Calculated properties

Task: estimate the HSE06 result for C7H9N3O2 (P-1).
Answer: calculated smallest direct band-gap energy Eg,dir 3.63 eV and calculated electronic band gap Eg with SOC included 3.63 eV